First-principles data

cadmium polonide (F-43m) | LDA | polycrystalline longitudinal elastic wave velocity v_l: 2.752 km/s | isotropic aggregate V_S: 1.221 km/s | elastic Debye temperature θ_D: 123.6 K
BaNiSi (P213) | PET-OMat-S (machine-learned potential) | polycrystalline longitudinal elastic wave velocity v_l: 4.063 km/s | isotropic aggregate V_S: 2.034 km/s | elastic Debye temperature θ_D: 238.7 K
LiNbIrTl (F-43m), on the lattice of LiNbIrAl | PET-OMAD-S (machine-learned potential) | polycrystalline longitudinal elastic wave velocity v_l: 4.865 km/s | isotropic aggregate V_S: 2.101 km/s | elastic Debye temperature θ_D: 290.9 K
Cs2WI6 (Fm-3m) | PET-OMat-S (machine-learned potential) | polycrystalline longitudinal elastic wave velocity v_l: 1.258 km/s | isotropic aggregate V_S: 0.590 km/s | elastic Debye temperature θ_D: 55.12 K
Fe5GaPb2 (I4/mmm) | PBEsol | polycrystalline longitudinal elastic wave velocity v_l: 4.086 km/s | isotropic aggregate V_S: 2.042 km/s | elastic Debye temperature θ_D: 278.9 K
La6LuSe8 (Fm-3m) | PET-OMat-S (machine-learned potential) | polycrystalline longitudinal elastic wave velocity v_l: 3.975 km/s | isotropic aggregate V_S: 2.175 km/s | elastic Debye temperature θ_D: 233.1 K
Fe2Ga (P-3m1) | r2SCAN | polycrystalline longitudinal elastic wave velocity v_l: 5.568 km/s | isotropic aggregate V_S: 2.928 km/s | elastic Debye temperature θ_D: 421.3 K
CrMnRh4Al2 (P4/mmm) | r2SCAN | polycrystalline longitudinal elastic wave velocity v_l: 6.246 km/s | isotropic aggregate V_S: 3.444 km/s | elastic Debye temperature θ_D: 479.8 K
Al5P2AsSb2 (Imm2) | PBEsol | polycrystalline longitudinal elastic wave velocity v_l: 5.742 km/s | isotropic aggregate V_S: 3.195 km/s | elastic Debye temperature θ_D: 366.1 K
MgMnRhPt (F-43m) | MACE-MPA-0 (machine-learned potential) | polycrystalline longitudinal elastic wave velocity v_l: 4.602 km/s | isotropic aggregate V_S: 2.197 km/s | elastic Debye temperature θ_D: 299.2 K
LuFeNSe (P4/mmm) | PBEsol (remark: not the ground state) | polycrystalline longitudinal elastic wave velocity v_l: 4.715 km/s | isotropic aggregate V_S: 2.603 km/s | elastic Debye temperature θ_D: 347.9 K
Pd5Ni7 (Cmmm) | PBEsol | polycrystalline longitudinal elastic wave velocity v_l: 5.432 km/s | isotropic aggregate V_S: 2.671 km/s | elastic Debye temperature θ_D: 386.9 K
Ba2CdSeO6 (Fm-3m) | LDA | polycrystalline longitudinal elastic wave velocity v_l: 5.795 km/s | isotropic aggregate V_S: 3.287 km/s | elastic Debye temperature θ_D: 458.0 K
Sr3ZnO4 (Pm-3m) | MACE-MPA-0 (machine-learned potential) | polycrystalline longitudinal elastic wave velocity v_l: 5.870 km/s | isotropic aggregate V_S: 3.492 km/s | elastic Debye temperature θ_D: 456.5 K
Pb3SnS4 (Pm-3m) | r2SCAN | polycrystalline longitudinal elastic wave velocity v_l: 3.834 km/s | isotropic aggregate V_S: 2.168 km/s | elastic Debye temperature θ_D: 242.0 K
LaCoZn3 (Pm-3m) | SevenNet-l3i5 (machine-learned potential) | polycrystalline longitudinal elastic wave velocity v_l: 4.248 km/s | isotropic aggregate V_S: 2.118 km/s | elastic Debye temperature θ_D: 263.9 K
Ni2Au (P-3m1), on the lattice of Rh2Au | r2SCAN | polycrystalline longitudinal elastic wave velocity v_l: 3.100 km/s | isotropic aggregate V_S: 1.540 km/s | elastic Debye temperature θ_D: 208.3 K
Ta4FeIr3 (I4/mmm) | PBEsol (remark: doubtful) | polycrystalline longitudinal elastic wave velocity v_l: 4.679 km/s
Tl2AgRhCl6 (Fm-3m) | PET-OMAD-S (machine-learned potential) | polycrystalline longitudinal elastic wave velocity v_l: 3.045 km/s | isotropic aggregate V_S: 1.268 km/s | elastic Debye temperature θ_D: 148.2 K
Cs2BiF6 (Fm-3m) | PBEsol | polycrystalline longitudinal elastic wave velocity v_l: 2.006 km/s | isotropic aggregate V_S: 0.995 km/s | elastic Debye temperature θ_D: 118.3 K
Rb2CdZnF6 (Fm-3m) | PET-MAD-S 1.6 (machine-learned potential) | polycrystalline longitudinal elastic wave velocity v_l: 4.787 km/s | isotropic aggregate V_S: 2.516 km/s | elastic Debye temperature θ_D: 336.9 K
Hg4Se3S (P-43m) | PBEsol | polycrystalline longitudinal elastic wave velocity v_l: 3.028 km/s | isotropic aggregate V_S: 1.343 km/s | elastic Debye temperature θ_D: 148.4 K
Y4P3Bi (Pm-3m) | PBEsol | polycrystalline longitudinal elastic wave velocity v_l: 5.174 km/s | isotropic aggregate V_S: 3.046 km/s | elastic Debye temperature θ_D: 348.0 K
TiAl7 (Fm-3m) | PET-OMat-S (machine-learned potential) | polycrystalline longitudinal elastic wave velocity v_l: 6.956 km/s | isotropic aggregate V_S: 3.674 km/s | elastic Debye temperature θ_D: 482.9 K
L12 Ni3Fe (Pm-3m) | EAM (force field) | polycrystalline longitudinal elastic wave velocity v_l: 5.394 km/s | isotropic aggregate V_S: 2.838 km/s | elastic Debye temperature θ_D: 423.6 K [experimental value: Ni3Fe (phase not stated): Debye temperature 400 K (calorimetric, approximate value, specific heat)]
MgMn2C (R3m) | r2SCAN | polycrystalline longitudinal elastic wave velocity v_l: 6.660 km/s | isotropic aggregate V_S: 4.066 km/s | elastic Debye temperature θ_D: 575.2 K
SrFe2Ga5 (Immm) | PBEsol | polycrystalline longitudinal elastic wave velocity v_l: 4.226 km/s | isotropic aggregate V_S: 2.323 km/s | elastic Debye temperature θ_D: 298.3 K
RaO (Fm-3m) | PET-MAD-S 1.6 (machine-learned potential) | polycrystalline longitudinal elastic wave velocity v_l: 3.179 km/s | isotropic aggregate V_S: 1.607 km/s | elastic Debye temperature θ_D: 187.8 K
Pt7In (Fm-3m) | PET-OMat-S (machine-learned potential) | polycrystalline longitudinal elastic wave velocity v_l: 3.748 km/s | isotropic aggregate V_S: 1.510 km/s | elastic Debye temperature θ_D: 201.8 K
L12 AgCu3 (Pm-3m), on the lattice of PdCu3 | HSE06 | polycrystalline longitudinal elastic wave velocity v_l: 4.737 km/s | isotropic aggregate V_S: 2.284 km/s | elastic Debye temperature θ_D: 326.7 K
tin ditelluride (Pa-3), pyrite-type starting structure | rVV10 | polycrystalline longitudinal elastic wave velocity v_l: 2.559 km/s | isotropic aggregate V_S: 0.834 km/s | elastic Debye temperature θ_D: 84.39 K
V2Ni3 (Cmcm) | r2SCAN | polycrystalline longitudinal elastic wave velocity v_l: 6.263 km/s | isotropic aggregate V_S: 3.039 km/s | elastic Debye temperature θ_D: 450.5 K